Computed values

1. (11-20) trigonal BiNiTe surface [P3m1, No. 156], 16.0 Å thick layer: SG4 WF 4.4 eV
2. (101) tetragonal AlPd₄Sc₅ surface [P4/mmm, No. 123], 9.7 Å thick layer: DFT (PBEsol) WF 3.8 eV
3. (010) orthorhombic MoW₂Ta surface [Immm, No. 71], 6.7 Å thick layer: DFT (r2SCAN) WF 4.8 eV
4. (10-11) rhombohedral In₄PdPt₂ surface [R-3m, No. 166], 10.8 Å thick layer: DFT (PBEsol) WF 4.1 eV
5. RuInO4, (001) film, about 8 Å thick (on the ordered crystal's own axes): DFT (PBEsol) (remark: not the ground state) WF 5.5 eV
6. (110) tetragonal In₄Rh₅Nb surface [P4/mmm, No. 123], 8.6 Å thick layer: hybrid DFT (HSE06) WF 4.5 eV
7. (100) monoclinic VNbTa₃ surface [C2/m, No. 12], 6.6 Å thick layer: DFT (r2SCAN) WF 3.7 eV
8. (110) tetragonal Ga₂GeSe surface [I-42d, No. 122], 6.1 Å thick layer: DFT (PBEsol) WF 4.8 eV
9. NpAsS [P4/nmm], (100) surface, 5.7 Å film: PBEsol+D3(BJ) WF 4.0 eV
10. AuPt₂Hf, slab cut parallel to the (110) plane, film thickness ~12 Å: DFT (LDA) WF 5.1 eV
11. (110) cubic NiHfGe surface [F-43m, No. 216], 10.2 Å thick layer: vdW-DF3-opt2 WF 4.4 eV
12. In₃Ir₂, slab cut parallel to the (0001) plane, thickness of about 11 Å, with substitution of the outermost In by Ga: optB88-vdW WF 5.0 eV
13. (100) tetragonal VNb₄Ge₃ surface [I4/mcm, No. 140], 10.0 Å thick layer: HSE12s WF 4.2 eV
14. Ru4Co, (0001) film, about 11 Å thick ({111} on the underlying cubic axes), with Ir for the outermost Ru: DFT (PBEsol) WF 5.4 eV
15. ZrScSe, slab cut parallel to the (101) plane, ~10 Å thick, indexed on the ordered crystal's axes, outermost Sc replaced by Y: vdW-DF2 WF 2.8 eV
16. (0001) rhombohedral Co₂Fe₂Ge surface [R-3m, No. 166], 12.4 Å thick layer: hybrid DFT (HSE06) WF 3.8 eV
17. (010) orthorhombic Ni₅Co surface [Cmmm, No. 65], 10.4 Å thick layer: r²SCAN+rVV10 WF 4.9 eV
18. Ir₂HfSc, slab cut parallel to the (100) plane, parent-cubic {110} orientation, thickness of about 9 Å, with replacement of the outermost iridium by platinum: DFT (LDA) WF 4.2 eV
19. ZrW4Mo5 [P4/mmm], (101) surface, 12.4 Å film: DFT (PBEsol) WF 4.1 eV
20. TlLaI, Sr_La defect in a sheet, 1 of 8 replaced: HISS (remark: doubtful) WF 4.5 eV
21. (110) tetragonal cadmium(II) sulfide surface [P4₂/mnm, No. 136], 17.5 Å thick layer: DFT (PBEsol) (remark: doubtful) WF 4.8 eV [experimental value: CdS (P63mc): work function 4.7 eV]
22. (010) orthorhombic Ga₂InP₂Sb surface [Imm2, No. 44], 6.2 Å thick layer: optB88-vdW WF 4.7 eV
23. Pd₂CeSi₂, slab cut parallel to the (100) plane, thickness of about 8 Å, with substitution of the outermost Ce by Sr: DFT (r2SCAN) (remark: doubtful) WF 3.7 eV
24. (101) tetragonal RhRuZr₄ surface [P4/mmm, No. 123], 12.5 Å thick layer: OFR2 WF 3.0 eV